Compound, Space group, Case, Theory, Remark, Result
(11-20) Ag2GaAl4 surface, R-3m, 4.5 Å thin film, r2SCAN, -, density of states within about 0.2 eV of the Fermi level 0.334 states/eV per atom
Rh3NiAl6, P3m1, -, HSE06, -, density of states within about 0.2 eV of the Fermi level 0.402 states/eV per atom
Ti2Co3Al, Cmmm, -, PBEsol, -, density of states within about 0.2 eV of the Fermi level 0.708 states/eV per atom; spin polarisation near the Fermi level 25.74 %; shear modulus (Hill average) 86.58 GPa; Young's modulus (Hill average) 224.6 GPa; largest spin moment on one atom 0.671 μB; Poisson's ratio (Hill average) 0.297
Sr2NiCu, R3m, "(11-20) surface, 4.2 Å film", r²SCAN+rVV10, -, density of states within about 0.2 eV of the Fermi level 0.753 states/eV per atom
HfZrAg2, P4mm, "(110) surface, 9.7 Å film", v2-sregTM, -, density of states within about 0.2 eV of the Fermi level 0.716 states/eV per atom
HfTiCu, I4mm, "(110) surface, 8.6 Å film", PBEsol, -, density of states within about 0.2 eV of the Fermi level 1.330 states/eV per atom
(001) HfB surface, Cmcm, 8.0 Å thin film, HSE06, -, density of states within about 0.2 eV of the Fermi level 0.307 states/eV per atom
(100) rutile CrO2 surface, P42/mnm, 11.0 Å thin film, rev-vdW-DF2+U, -, density of states within about 0.2 eV of the Fermi level 0.252 states/eV per atom; spin polarisation near the Fermi level 100 %; largest spin moment on one atom 2.511 μB
(010) NiCu5Al6 surface, Cmmm, 18.5 Å thin film, PBEsol, -, density of states within about 0.2 eV of the Fermi level 0.232 states/eV per atom
(110) Cu8Sb surface, I4/mmm, 11.0 Å thin film, r2SCAN, -, density of states within about 0.2 eV of the Fermi level 0.295 states/eV per atom
(100) Fe5Ir4 surface, I4/mmm, 7.8 Å thin film, PBEsol, -, density of states within about 0.2 eV of the Fermi level 1.477 states/eV per atom; spin polarisation near the Fermi level -5.76 %; largest spin moment on one atom 2.767 μB
LaNi2SbN, Cmcm, -, PBEsol, -, density of states within about 0.2 eV of the Fermi level 0.659 states/eV per atom
(100) NbRuAu surface, Cmcm, 6.1 Å thin film, vdW-DF, -, density of states within about 0.2 eV of the Fermi level 0.879 states/eV per atom
(010) CrFe2Rh3 surface, Cmmm, 5.6 Å thin film, r2SCAN, -, density of states within about 0.2 eV of the Fermi level 1.087 states/eV per atom; spin polarisation near the Fermi level 6.77 %; largest spin moment on one atom 3.289 μB
TaRh, P2/m, -, TM, -, density of states within about 0.2 eV of the Fermi level 0.943 states/eV per atom
(100) Ti3GaN surface, P4/mbm, 14.1 Å thin film, PBEsol, -, density of states within about 0.2 eV of the Fermi level 0.930 states/eV per atom
(10-10) hexagonal Cr2N surface, -, 4.1 Å thin film, HSE12s, "doubtful: the cells may be in different spin or electronic states, so their differences needn't come from the stated change", density of states within about 0.2 eV of the Fermi level 0.696 states/eV per atom
Pd2ZnIn2, -, "film, in (100) orientation,, ~10 Å thick, indexed on the ordered crystal's axes, outermost In replaced by Sn", HSE06, -, density of states within about 0.2 eV of the Fermi level 0.258 states/eV per atom
Ba2Sr2Zn, -, "film, in (001) orientation,, ~13 Å thick, indexed on the ordered crystal's axes, outermost Sr replaced by La", HSE12s, -, density of states within about 0.2 eV of the Fermi level 1.737 states/eV per atom
VTe2, R3m, "two-dimensional structure, 3-layer slab", rev-vdW-DF2, -, density of states within about 0.2 eV of the Fermi level 0.374 states/eV per atom; spin polarisation near the Fermi level -35.99 %; largest spin moment on one atom 0.921 μB
BaRuZnP, -, "film, in (100) orientation,, ~8 Å thick, indexed on the ordered crystal's axes, outermost Ru replaced by Os", TASK, -, density of states within about 0.2 eV of the Fermi level 0.430 states/eV per atom
(110) HfTa3WC5 surface, I4mm, 6.7 Å thin film, rev-vdW-DF2, -, density of states within about 0.2 eV of the Fermi level 0.359 states/eV per atom
(110) TiW3 surface, Fm-3m, 11.1 Å thin film, r2SCAN, -, density of states within about 0.2 eV of the Fermi level 0.836 states/eV per atom
MgScPt, -, "film, in (001) orientation,, ~8 Å thick, indexed on the ordered crystal's axes, outermost Sc replaced by Hf", BLYP, -, density of states within about 0.2 eV of the Fermi level 0.850 states/eV per atom
L12 Ni3Sn, Pm-3m, "(111) surface, 4.2 Å film", PBEsol, -, density of states within about 0.2 eV of the Fermi level 1.601 states/eV per atom
(11-20) InGaTe surface, P3m1, 6.2 Å thin film, PBEsol, -, density of states within about 0.2 eV of the Fermi level 0.271 states/eV per atom
LaCuIn3, I4mm, -, WC, -, density of states within about 0.2 eV of the Fermi level 0.335 states/eV per atom
(110) Ag5Cu surface, P4/mmm, 8.1 Å thin film, PBEsol, doubtful, density of states within about 0.2 eV of the Fermi level 0.308 states/eV per atom
(010) TaVGe surface, Pnma, 5.1 Å thin film, PBEsol, -, density of states within about 0.2 eV of the Fermi level 0.796 states/eV per atom; spin polarisation near the Fermi level 3.90 %; largest spin moment on one atom 0.647 μB
(100) YCu2Zn surface, Pnma, 6.8 Å thin film, MVS, -, density of states within about 0.2 eV of the Fermi level 0.507 states/eV per atom
Y8Ag2Ga, -, "film, in (100) orientation,, ~8 Å thick, indexed on the ordered crystal's axes", PBEsol, -, density of states within about 0.2 eV of the Fermi level 1.309 states/eV per atom
(10-10) Mn2ZnO6 surface, P-31m, 12.4 Å thin film, HSE06, -, density of states within about 0.2 eV of the Fermi level 0.110 states/eV per atom; spin polarisation near the Fermi level 100 %; largest spin moment on one atom 2.633 μB